First-principles data

Formula & Space group & System & Functional & Volume [Å3/atom] \\
\hline
gallium antimonate & P2₁/c, no. 14 & - & HSE06 & 10.8 \\
SnGe3Si6 & Imm2 & -3% biaxial strain in the (100) plane & r2SCAN+rVV10 & 21.1 \\
InGaZnO4 & R3m & -4.5% uniaxial strain along [11-20] & optB88-vdW & 12.0 \\
MoPtTe₄ & P3̄m1, no. 164 & - & LDA & 23.9 \\